At the r2SCAN level, orthorhombic Er2AlTe [#63] (temperature: 300) shows a 4ph scattering rate Γ_4ph normalised by the total rate for heat-carrying modes at 300 K (BTE with r2SCAN force constants) of 9.3 % and a κ-weighted median phonon MFP (r2SCAN, BTE, 300 K) of 38.2 nm.

According to r2SCAN, L12 DyAl3 (temperature: 300) has a 4ph scattering rate Γ_4ph normalised by the total rate for heat-carrying modes at 300 K (BTE with r2SCAN force constants) of 5.8 % and a κ-weighted median phonon MFP (r2SCAN, BTE, 300 K) of 62.0 nm.